First-principles data

A neutral vacant cobalt site in tetragonal TiCo2Ni (P4/mmm, #123) (32 atoms/cell) was studied in BEEF-vdW, where its density of states within about 0.4 eV of the Fermi energy equals 0.884 states/eV per atom, its spin polarization P close to the Fermi level equals -61.57 %, its total spin magnetic moment of the cell equals 12.59 Bohr magnetons and its maximum site-projected spin moment equals 1.103 Bohr magnetons.
orthorhombic Zr3AlSe (Cmcm, #63) was studied in HSE06, where its density of states within about 0.4 eV of the Fermi energy equals 0.424 states/eV per atom.
Within HSE06, Ca2AuCu3Ge4 (P-4m2) is found to have a density of states within about 0.4 eV of the Fermi energy of 0.314 states/eV per atom.
Within r²SCAN+D3(BJ), a neutral Au vacancy (site 3 of 3) in Ba2MgAu4Zn3 (P-4m2) (30-atom cell) is found to have a density of states within about 0.4 eV of the Fermi energy of 0.481 states/eV per atom.
Sulfur on the phosphorus site in hexagonal Ti2PBi (P63/mmc, #194) (site fraction 1/8) was studied in HSE06, where its density of states within about 0.4 eV of the Fermi energy equals 0.328 states/eV per atom.
Within HSE06, selenium on the sulfur site (site 3 of 4) in monoclinic In5S7 (C2/m, #12) (site fraction 1/21) is found to have a density of states within about 0.4 eV of the Fermi energy of 0.116 states/eV per atom.
Within PBEsol, a neutral germanium interstitial in rhombohedral La8GeSe4S3 (R-3m, #166) (32 atoms/cell) is found to have a density of states within about 0.4 eV of the Fermi energy of 0.480 states/eV per atom.
Within HSE12s, a neutral vacant magnesium site in tetragonal Ca5Mg (P4/mmm, #123) (24 atoms/cell) is found to have a density of states within about 0.4 eV of the Fermi energy of 0.884 states/eV per atom.